{"compound": "Ga₄As₃N", "space_group": "P4̄3m, #215", "system": "at T = 300 K", "method": "r²SCAN", "third-order force as a percentage of the second-order force for classical thermal displacements": 16, "percentage contribution of four-phonon processes to the scattering of heat-carrying phonons": 9, "percentage contribution of tunneling to thermal conductivity": 1}
{"compound": "Sr₂Cu₃O₄Cl₂", "space_group": "I4/mmm, #139", "system": "at T = 300 K", "method": "r²SCAN", "third-order force as a percentage of the second-order force for classical thermal displacements": 20, "percentage contribution of four-phonon processes to the scattering of heat-carrying phonons": 9, "percentage contribution of tunneling to thermal conductivity": 8}
{"compound": "LiFeP₂O₇", "space_group": "P2₁, #4", "system": "at T = 600 K", "method": "r2SCAN+U", "third-order force as a percentage of the second-order force for classical thermal displacements": 19, "percentage contribution of four-phonon processes to the scattering of heat-carrying phonons": 23, "percentage contribution of tunneling to thermal conductivity": 28}
{"compound": "Cs₂RbV₃F₁₂", "space_group": "P1̄, #2", "system": "at T = 300 K", "method": "r2SCAN+U", "third-order force as a percentage of the second-order force for classical thermal displacements": 21, "percentage contribution of four-phonon processes to the scattering of heat-carrying phonons": 24, "percentage contribution of tunneling to thermal conductivity": 43}
{"compound": "BiCoO(AsO₄)", "space_group": "P1̄, #2", "system": "at T = 300 K", "method": "r2SCAN+U", "third-order force as a percentage of the second-order force for classical thermal displacements": 16, "percentage contribution of four-phonon processes to the scattering of heat-carrying phonons": 7, "percentage contribution of tunneling to thermal conductivity": 8}
{"compound": "MgGa2TeO6", "space_group": "C2/c", "system": "at 300 K", "method": "r²SCAN", "third-order force as a percentage of the second-order force for classical thermal displacements": 16, "percentage contribution of four-phonon processes to the scattering of heat-carrying phonons": 4, "percentage contribution of tunneling to thermal conductivity": 5}
{"compound": "Rb₂K₂BeAs₂", "space_group": "R3̄m, #166", "system": "at T = 300 K", "method": "r2SCAN+rVV10", "third-order force as a percentage of the second-order force for classical thermal displacements": 25, "percentage contribution of four-phonon processes to the scattering of heat-carrying phonons": 17, "percentage contribution of tunneling to thermal conductivity": 10}
{"compound": "CoMnSeO₆", "space_group": "C2/c, #15", "system": "at T = 300 K", "method": "r2SCAN+U", "third-order force as a percentage of the second-order force for classical thermal displacements": 12, "percentage contribution of four-phonon processes to the scattering of heat-carrying phonons": 3, "percentage contribution of tunneling to thermal conductivity": 2}
{"compound": "Sr2HfSnO6", "space_group": "P21/c", "system": "at 600 K", "method": "r²SCAN", "third-order force as a percentage of the second-order force for classical thermal displacements": 20, "percentage contribution of four-phonon processes to the scattering of heat-carrying phonons": 15, "percentage contribution of tunneling to thermal conductivity": 26}
{"compound": "A-type Pr2O3", "space_group": "P-3m1", "system": "at 300 K", "method": "r²SCAN", "third-order force as a percentage of the second-order force for classical thermal displacements": 16, "percentage contribution of four-phonon processes to the scattering of heat-carrying phonons": 14, "percentage contribution of tunneling to thermal conductivity": 5}
{"compound": "rock-salt HfN", "space_group": "Fm-3m", "system": "at 300 K", "method": "r²SCAN", "third-order force as a percentage of the second-order force for classical thermal displacements": 14, "percentage contribution of four-phonon processes to the scattering of heat-carrying phonons": 40, "percentage contribution of tunneling to thermal conductivity": 0.00}
{"compound": "tetragonal BiOBr", "space_group": "P4/nmm, #129", "system": "at T = 300 K", "method": "r2SCAN+rVV10", "third-order force as a percentage of the second-order force for classical thermal displacements": 15, "percentage contribution of four-phonon processes to the scattering of heat-carrying phonons": 13, "percentage contribution of tunneling to thermal conductivity": 3}
{"compound": "SrCaO₂", "space_group": "R3̄m, #166", "system": "at T = 300 K", "method": "r²SCAN", "third-order force as a percentage of the second-order force for classical thermal displacements": 15, "percentage contribution of four-phonon processes to the scattering of heat-carrying phonons": 7, "percentage contribution of tunneling to thermal conductivity": 2}
{"compound": "Ca₂Hf₇O₁₆", "space_group": "R3̄, #148", "system": "at T = 300 K", "method": "r²SCAN", "third-order force as a percentage of the second-order force for classical thermal displacements": 13, "percentage contribution of four-phonon processes to the scattering of heat-carrying phonons": 5, "percentage contribution of tunneling to thermal conductivity": 14}
{"compound": "CuHg2BS4", "space_group": "I-4", "system": "at 300 K", "method": "r²SCAN", "third-order force as a percentage of the second-order force for classical thermal displacements": 20, "percentage contribution of four-phonon processes to the scattering of heat-carrying phonons": 29, "percentage contribution of tunneling to thermal conductivity": 18}
{"compound": "Lu₂Si₂O₇", "space_group": "P2₁/c, #14", "system": "at T = 300 K", "method": "r²SCAN", "third-order force as a percentage of the second-order force for classical thermal displacements": 13, "percentage contribution of four-phonon processes to the scattering of heat-carrying phonons": 8, "percentage contribution of tunneling to thermal conductivity": 4}
{"compound": "Ho₂HgO₄", "space_group": "C2/m, #12", "system": "at T = 600 K", "method": "r²SCAN", "third-order force as a percentage of the second-order force for classical thermal displacements": 22, "percentage contribution of four-phonon processes to the scattering of heat-carrying phonons": 14, "percentage contribution of tunneling to thermal conductivity": 17}
{"compound": "Sr-åkermanite (Sr₂MgSi₂O₇)", "system": "at T = 600 K", "method": "r²SCAN", "third-order force as a percentage of the second-order force for classical thermal displacements": 20, "percentage contribution of four-phonon processes to the scattering of heat-carrying phonons": 18, "percentage contribution of tunneling to thermal conductivity": 38}
{"compound": "La3YFe4O12", "space_group": "Pm", "system": "at 600 K", "method": "r2SCAN+U", "third-order force as a percentage of the second-order force for classical thermal displacements": 19, "percentage contribution of four-phonon processes to the scattering of heat-carrying phonons": 12, "percentage contribution of tunneling to thermal conductivity": 31}
{"compound": "MnZr(BO3)2", "space_group": "R-3", "system": "at 300 K", "method": "r2SCAN+U", "third-order force as a percentage of the second-order force for classical thermal displacements": 14, "percentage contribution of four-phonon processes to the scattering of heat-carrying phonons": 5, "percentage contribution of tunneling to thermal conductivity": 4}
{"compound": "perovskite SrCeO₃", "system": "at T = 300 K", "method": "r²SCAN", "third-order force as a percentage of the second-order force for classical thermal displacements": 16, "percentage contribution of four-phonon processes to the scattering of heat-carrying phonons": 17, "percentage contribution of tunneling to thermal conductivity": 21}
{"compound": "KSbO₃", "space_group": "Fd3̄m, #227", "system": "at T = 300 K", "method": "r²SCAN", "third-order force as a percentage of the second-order force for classical thermal displacements": 15, "percentage contribution of four-phonon processes to the scattering of heat-carrying phonons": 16, "percentage contribution of tunneling to thermal conductivity": 13}
{"compound": "GaVF₆", "space_group": "R3̄, #148", "system": "at T = 600 K", "method": "r2SCAN+U", "third-order force as a percentage of the second-order force for classical thermal displacements": 26, "percentage contribution of four-phonon processes to the scattering of heat-carrying phonons": 14, "percentage contribution of tunneling to thermal conductivity": 14}
{"compound": "CuInSnSe₄", "space_group": "I4̄, #82", "system": "at T = 600 K", "method": "r2SCAN+rVV10", "third-order force as a percentage of the second-order force for classical thermal displacements": 29, "percentage contribution of four-phonon processes to the scattering of heat-carrying phonons": 23, "percentage contribution of tunneling to thermal conductivity": 6}